Simulation summary

| Formula | Symmetry | Functional | Absorption of a small sphere in water (400 to 700 nm) [μm²/μm³] | Absorption of a small sphere in water (700 to 1350 nm) [μm²/μm³] |
|---|---|---|---|---|
| NbIrZn2 | Pmmn | r²SCAN | 12 | 3.4 |
| Ag2SnBi | #57 | r²SCAN+rVV10 | 13 | 2.2 |
| CaNiPtGe2 | #119 | r²SCAN | 22 | 7.8 |
| CaCu3Co4O12 | #204 | r²SCAN+U | 8.8 | 2.0 |
| ordered ScAs0.2P0.8 | #87 | r²SCAN | 13 | 3.9 |
| CaLaAuSi3 | Fmmm | r²SCAN | 12 | 5.9 |
| LaPtP | #194 | r²SCAN | 13 | 6.2 |
| ScNi5Si2 | #71 | r²SCAN | 19 | 4.2 |
| Ca3Pd2Ag4 | C2/m | r²SCAN | 34 | 5.1 |
| Ca5Ag3 | #140 | r²SCAN | 54 | 4.4 |
| ordered Ba0.75Sr0.25Pd2 | #160 | r²SCAN | 15 | 3.7 |
| Pd7CuP2 | #139 | r²SCAN | 18 | 5.9 |
| CsBaHg4 | #191 | r²SCAN | 22 | 11 |
| CaAg2Ga4 | #12 | r²SCAN | 12 | 3.5 |
| TaNb6W | #38 | r²SCAN | 13 | 4.9 |
| DyCo2Ge2 | #139 | r²SCAN | 17 | 8.3 |
| NiCuSi | P63/mmc | r²SCAN | 18 | 7.6 |
| ZrAuSn2 | #129 | r²SCAN | 12 | 4.2 |
| La3IrAu2 | #12 | r²SCAN | 24 | 4.0 |
| FeNi6Zn2 | #189 | r²SCAN | 16 | 4.3 |
| Sc3CuAu2 | P4/mmm | r²SCAN | 26 | 8.9 |
| BaNiZn3 | #63 | r²SCAN | 18 | 5.0 |
| BaPd2Si2 | #63 | r²SCAN | 21 | 8.1 |
| Y2Rh3PtGe4 | P-4m2 | r²SCAN | 22 | 5.9 |
| Zr2TaIr3 | #71 | r²SCAN | 9.2 | 4.2 |
| TaNb2W5 | #139 | r²SCAN | 12 | 4.2 |
| SrCa2LaAu4 | R-3m | r²SCAN | 37 | 6.8 |
| EuAu5 | #191 | r²SCAN | 27 | 5.7 |
| Pd2Zn5 | C2/c | r²SCAN | 22 | 2.7 |
| CaYPt4Si4 | P4mm | r²SCAN | 25 | 5.6 |
| Sc2Ir5Sn | #55 | r²SCAN | 8.2 | 4.1 |
| MoNiRh2 | #59 | r²SCAN | 5.9 | 2.5 |